Simulation summary

DFT-PBEsol predicts that In₂Ti₂O₇ [No. 12] has a static permittivity of 14.0.